DFT results

r2SCAN+rVV10 run on RbCdHfF₇ [Cmcm] finished: density = 5.37 g/cm³, cohesive energy = 4.98 eV/atom
r2SCAN+rVV10 run on LiCrCl3 [Cc] finished: energy of formation = -1.69 eV/atom
r2SCAN+rVV10 run on α-Ta finished: net moment = 0.00 μB/atom
r2SCAN run on OsSbP [P2₁/c] finished: shear modulus = 121 GPa, Young's modulus = 292 GPa
r2SCAN+rVV10 run on EuHO [P4/nmm] finished: density = 6.56 g/cm³, cohesive energy = 4.39 eV/atom, states at Fermi level = 0.52 per eV per atom
AFQMC on the volume (with the RPA's size correction and r2SCAN's curve) run on TlAsTeO₆ [P312] finished: volume by AFQMC = 15.29 Å³ per atom, bulk modulus by AFQMC = 54 GPa
r2SCAN run on LiAgF₄ [C2/m], spin polarisation off finished: calculated band gap = 1.32 eV
r2SCAN run on Y₄Bi₂O₉ [C2/m] finished: calculated band gap = 3.25 eV
PBE run on Cr₂TiO₆ [Fddd] finished: density = 4.18 g/cm³, energy above competing phases = 81 meV/atom, cohesive energy = 5.79 eV/atom, states at Fermi level = 0.32 per eV per atom
PBE run on LiBaTaSe₄ [I4̄] finished: net moment = 0.00 μB/atom
r2SCAN run on WFe₂ [P6₃/mmc], spin polarisation off finished: volume = 11.8 Å³/atom
r2SCAN run on Ca₂Mg₁₅Ag₂ [R3̄m] finished: density = 2.41 g/cm³, energy above competing phases = 81 meV/atom, cohesive energy = 1.89 eV/atom, states at Fermi level = 0.47 per eV per atom
r2SCAN+U run on Ruddlesden-Popper Sr₃Mn₂O₇ finished: net moment = 0.00 μB/atom
r2SCAN run on SrReO3 [Pm-3m] finished: energy of formation = -2.30 eV/atom
r2SCAN run on K₃Pt₅Ge [Imma] finished: net moment = 0.00 μB/atom
r2SCAN run on KBiP₂O₇ [Cmcm] finished: energy of formation = -2.23 eV/atom
r2SCAN run on ScFeGa₄Al [P4/mmm] finished: density = 5.94 g/cm³, energy above competing phases = 29 meV/atom, cohesive energy = 3.73 eV/atom, states at Fermi level = 0.26 per eV per atom
PBE against the same mixture run on LuCuSe2 [P21/c], compare: mixture finished: energy in PBE above the mixture of its competing phases = 54 meV per atom
r2SCAN run on LiAsH₂ [P4̄2₁m] finished: net moment = 0.00 μB/atom
r2SCAN run on ordered FeTe₀.₅Se₁.₅ [Pm] finished: bulk modulus = 115 GPa
r2SCAN run on NpAs₂ [P4/nmm] finished: density = 9.78 g/cm³, energy above competing phases = 6 meV/atom, cohesive energy = 4.29 eV/atom, states at Fermi level = 0.39 per eV per atom
r2SCAN run on Zr₂TiNb₆Cu [R3̄m] finished: volume = 18.3 Å³/atom
PBE run on Hf₅GaTe₂ [I4/mcm] finished: volume = 20.8 Å³/atom
HSE06 run on Ca₂Si₅N₈ [Cc] finished: volume = 12.0 Å³/atom
r2SCAN run on VPO₄·H₂O [C2/c] finished: largest atomic moment = 1.51 μB, magnetisation = 0.27 T, lead of parallel spins over the best other order = 1 meV per magnetic atom
r2SCAN run on IrB [Cmcm], spin polarisation off finished: density = 14.67 g/cm³, cohesive energy = 6.92 eV/atom, states at Fermi level = 0.11 per eV per atom
r2SCAN run on Eu₆PbSnO₂ [Fm3̄m] finished: volume = 25.3 Å³/atom
PBEsol+DMFT at 1200 K run on Sr₄FeO₅ [Pmmm], double counting: following, kelvin: 1200 finished: magnetic ions' share of the states at the poorer edge of the gap by DMFT, taken as 0 if there is no gap or a wide band sets it = 70 %
r2SCAN run on Sc₃Ir₅B₂ [P4/mbm] finished: energy of formation = -0.96 eV/atom
PBE run on Zr₂NiSb₄ [P4̄m2] finished: energy of formation = -0.50 eV/atom
r2SCAN run on AuCd [P31m] finished: energy of formation = -0.21 eV/atom; vs experimental value: AuCd (phase not stated): formation enthalpy = -9.28 kcal/mol (298.15 K)
HSE06 run on NiMnO(PO₄) [C2/c] finished: net moment = 0.25 μB/atom